{"compound": "ZnPdY", "space_group": "Pnma, orthorhombic", "method": "r2SCAN+rVV10", "crystal density [g/cm³]": 7.54, "energy above the convex hull of competing phases [meV/atom]": -40, "atomization energy per atom [eV/atom]": 4.25, "D(E_F) [per eV per atom]": 0.46}
{"compound": "CuSbS₃", "space_group": "R3̄, rhombohedral", "method": "r2SCAN+rVV10", "crystal density [g/cm³]": 4.52, "energy above the convex hull of competing phases [meV/atom]": 38, "atomization energy per atom [eV/atom]": 3.48}
{"compound": "ordered Hf₀.₅Zr₁.₅C", "space_group": "R3̄m, rhombohedral", "method": "r2SCAN", "crystal density [g/cm³]": 7.66, "energy above the convex hull of competing phases [meV/atom]": 6, "atomization energy per atom [eV/atom]": 7.19, "D(E_F) [per eV per atom]": 0.30}
{"compound": "Sn₃SbTe₂", "space_group": "Pnma, orthorhombic", "method": "r2SCAN+rVV10", "crystal density [g/cm³]": 6.69, "energy above the convex hull of competing phases [meV/atom]": 21, "atomization energy per atom [eV/atom]": 3.21, "D(E_F) [per eV per atom]": 0.37}
{"compound": "InCu₂BTe₄", "space_group": "I4̄, tetragonal", "method": "r2SCAN", "crystal density [g/cm³]": 6.13, "energy above the convex hull of competing phases [meV/atom]": 109, "atomization energy per atom [eV/atom]": 3.28}
{"compound": "Cd2Ge2AsP3", "space_group": "C2", "method": "r2SCAN", "crystal density [g/cm³]": 4.83, "energy above the convex hull of competing phases [meV/atom]": 3, "atomization energy per atom [eV/atom]": 3.03}
{"compound": "SnLi₂Se₃", "space_group": "Cc, monoclinic", "method": "r2SCAN+rVV10", "crystal density [g/cm³]": 4.05, "energy above the convex hull of competing phases [meV/atom]": -7, "atomization energy per atom [eV/atom]": 3.42, "measured": "SnLi2Se3 (monoclinic): density 4.078 g/cm³ (single crystal, calculated from X-ray cell)"}
{"compound": "V₂ScRb₃O₈", "space_group": "P3̄m1, trigonal", "method": "r2SCAN", "crystal density [g/cm³]": 3.83, "energy above the convex hull of competing phases [meV/atom]": -26, "atomization energy per atom [eV/atom]": 5.51}
{"compound": "Zr₃N₂", "space_group": "R3̄c, rhombohedral", "method": "r2SCAN", "crystal density [g/cm³]": 6.93, "atomization energy per atom [eV/atom]": 6.91, "D(E_F) [per eV per atom]": 0.38}
{"compound": "TiSc₅N₆", "space_group": "C2/m, monoclinic", "method": "r2SCAN", "crystal density [g/cm³]": 4.50, "energy above the convex hull of competing phases [meV/atom]": -3, "atomization energy per atom [eV/atom]": 6.60, "D(E_F) [per eV per atom]": 0.14}
{"compound": "RhPt₃₁S₃₂", "space_group": "Immm, orthorhombic", "method": "r2SCAN", "crystal density [g/cm³]": 9.98, "energy above the convex hull of competing phases [meV/atom]": 9, "atomization energy per atom [eV/atom]": 4.85, "D(E_F) [per eV per atom]": 0.00}
{"compound": "Cd₂Ta₂O₇ (cadmium pyrotantalate)", "space_group": "Fd3̄m, cubic", "method": "r2SCAN+rVV10", "crystal density [g/cm³]": 8.35, "energy above the convex hull of competing phases [meV/atom]": -22, "atomization energy per atom [eV/atom]": 6.11}
{"compound": "Ba₈Zn₇PdC₈O₂₄F₁₆", "space_group": "P6̄, hexagonal", "method": "r2SCAN", "crystal density [g/cm³]": 5.05, "energy above the convex hull of competing phases [meV/atom]": 20, "atomization energy per atom [eV/atom]": 5.23}
{"compound": "TlGaTe2", "space_group": "I4/mcm", "method": "r2SCAN+rVV10", "crystal density [g/cm³]": 7.14, "energy above the convex hull of competing phases [meV/atom]": -75, "atomization energy per atom [eV/atom]": 3.02}
{"compound": "Pd₅Ca₆", "space_group": "C2/m, monoclinic", "method": "r2SCAN", "crystal density [g/cm³]": 4.71, "energy above the convex hull of competing phases [meV/atom]": 23, "atomization energy per atom [eV/atom]": 3.62, "D(E_F) [per eV per atom]": 0.39}
{"compound": "RhTm₃Ge₂", "space_group": "Pnma, orthorhombic", "method": "r2SCAN", "crystal density [g/cm³]": 9.56, "energy above the convex hull of competing phases [meV/atom]": 26, "D(E_F) [per eV per atom]": 0.37}
{"compound": "Lu2NiAg", "space_group": "P4/mmm", "method": "r2SCAN", "crystal density [g/cm³]": 10.78, "energy above the convex hull of competing phases [meV/atom]": 20, "atomization energy per atom [eV/atom]": 4.38, "D(E_F) [per eV per atom]": 0.63}
{"compound": "Mo₄Ta₃Ti₂", "space_group": "I4/mmm, tetragonal", "method": "r2SCAN", "crystal density [g/cm³]": 11.48, "energy above the convex hull of competing phases [meV/atom]": 72, "atomization energy per atom [eV/atom]": 6.29, "D(E_F) [per eV per atom]": 1.31}
{"compound": "double perovskite barium indium niobate", "method": "r2SCAN", "crystal density [g/cm³]": 6.70, "energy above the convex hull of competing phases [meV/atom]": -61, "atomization energy per atom [eV/atom]": 5.90}
{"compound": "Sr7Cu8ZnO16", "space_group": "Cm", "method": "r2SCAN+U", "crystal density [g/cm³]": 5.75, "energy above the convex hull of competing phases [meV/atom]": 64}
{"compound": "AlGa₇Si₈O₂₈", "space_group": "P1, triclinic", "method": "r2SCAN", "crystal density [g/cm³]": 4.12, "energy above the convex hull of competing phases [meV/atom]": 34, "atomization energy per atom [eV/atom]": 5.82}
{"compound": "α-gallium germanium telluride", "method": "optB86b-vdW", "crystal density [g/cm³]": 5.31, "energy above the convex hull of competing phases [meV/atom]": 1, "measured": "density 5.3 g/cm³ (rhombohedral, directly measured, below X-ray density)"}
{"compound": "YCl (yttrium monochloride)", "space_group": "R3̄m, rhombohedral", "method": "r2SCAN+rVV10", "crystal density [g/cm³]": 3.73, "energy above the convex hull of competing phases [meV/atom]": 42, "atomization energy per atom [eV/atom]": 4.65, "D(E_F) [per eV per atom]": 0.56}
{"compound": "Pt7Cu", "space_group": "Fm-3m", "method": "r2SCAN", "crystal density [g/cm³]": 19.95, "energy above the convex hull of competing phases [meV/atom]": -10, "atomization energy per atom [eV/atom]": 5.52, "D(E_F) [per eV per atom]": 1.17, "measured": "density 19.958 g/cm³ (kitagohaite, Ca7Ge type, calculated from X-ray cell)"}